Calculated properties

r2SCAN meta-GGA predicts that O14Pb3TeV2Zn3 (space group P321, trigonal) has an E(VB) − E(VB−1) of 0.00 eV.
r2SCAN meta-GGA gives La3O7P (space group C2/m, monoclinic) an E(VB) − E(VB−1) of 0.00 eV.
r2SCAN+rVV10 gives Cl4Fr2Ge (space group I4/mmm, tetragonal) an E(VB) − E(VB−1) of 2.32 eV.
r2SCAN meta-GGA predicts that F6MgNa2Zn (space group P21/c, monoclinic) has an E(VB) − E(VB−1) of 0.00 eV.
r2SCAN+rVV10 gives Bi2Pb2STe4 (space group P-3m1, trigonal) an E(VB) − E(VB−1) of 0.37 eV.
r2SCAN meta-GGA predicts that Ag2PdF4 (space group P21/c) has an E(VB) − E(VB−1) of 0.26 eV.
r2SCAN+rVV10 predicts that InRbS2 (space group C2/c, monoclinic) has an E(VB) − E(VB−1) of 0.00 eV.
r2SCAN meta-GGA gives Rb2CdSnO4 (space group I-4) an E(VB) − E(VB−1) of 0.27 eV.
r2SCAN meta-GGA predicts that Cd2O6TeTl2 (space group C2/m, monoclinic) has an E(VB) − E(VB−1) of 0.50 eV.
r2SCAN meta-GGA gives NNb (space group I41md, tetragonal) an E(VB) − E(VB−1) of 0.35 eV.
r2SCAN+rVV10 gives Fr4PoS (space group P4/mmm, tetragonal) an E(VB) − E(VB−1) of 0.00 eV.
r2SCAN+rVV10 predicts that C7H9CuIN (space group C2/c, monoclinic) has an E(VB) − E(VB−1) of 0.12 eV.
r2SCAN meta-GGA predicts that F6Na2Pb (space group P42/mnm, tetragonal) has an E(VB) − E(VB−1) of 0.00 eV.
r2SCAN+rVV10 predicts that BiCl6KNa2 (space group R3, rhombohedral) has an E(VB) − E(VB−1) of 0.54 eV.
r2SCAN meta-GGA gives Ca3Ge5O14Zn (space group P321, trigonal) an E(VB) − E(VB−1) of 0.00 eV.
r2SCAN+rVV10 predicts that Br6CsMgSc (space group P312, trigonal) has an E(VB) − E(VB−1) of 0.00 eV.
r2SCAN+rVV10 gives Cl5IK6 (space group C2/m, monoclinic) an E(VB) − E(VB−1) of 0.00 eV.
r2SCAN+rVV10 predicts that C6H8K2O8 (space group P21/c, monoclinic) has an E(VB) − E(VB−1) of 0.00 eV.
r2SCAN+rVV10 gives BrCl5Fr2Sn (space group I4mm, tetragonal) an E(VB) − E(VB−1) of 0.00 eV.
r2SCAN meta-GGA gives Cu2KNa3P2 (space group Pm, monoclinic) an E(VB) − E(VB−1) of 0.03 eV.
r2SCAN meta-GGA gives MgScAlO4 (space group Imma) an E(VB) − E(VB−1) of 0.05 eV.
r2SCAN+rVV10 gives Br6CaNaSm (space group P-31c, trigonal) an E(VB) − E(VB−1) of 0.05 eV.
r2SCAN+rVV10 gives Br6CdRb2Tl2 (space group C2/m, monoclinic) an E(VB) − E(VB−1) of 0.37 eV.
r2SCAN+rVV10 predicts that C12H6O4S2 (space group P21/c, monoclinic) has an E(VB) − E(VB−1) of 0.00 eV.
r2SCAN+rVV10 predicts that As2TeSe2 (space group C2/m) has an E(VB) − E(VB−1) of 0.33 eV.
r2SCAN meta-GGA predicts that CsO6ScSe2 (space group Pnma, orthorhombic) has an E(VB) − E(VB−1) of 0.00 eV.
r2SCAN meta-GGA gives Ga5O14SnY3 (space group P321, trigonal) an E(VB) − E(VB−1) of 0.00 eV.
r2SCAN meta-GGA gives MoO8P2 (space group P21/c, monoclinic) an E(VB) − E(VB−1) of 0.00 eV.
r2SCAN+rVV10 gives AsS3Si (space group C2/m, monoclinic) an E(VB) − E(VB−1) of 0.21 eV.
r2SCAN meta-GGA gives N2SrZr (space group P4/nmm, tetragonal) an E(VB) − E(VB−1) of 0.00 eV.
r2SCAN+rVV10 gives C9H10N4O (space group P-1, triclinic) an E(VB) − E(VB−1) of 0.06 eV.
r2SCAN+rVV10 gives In2ZrBr4Cl2 (space group C2/m) an E(VB) − E(VB−1) of 0.26 eV.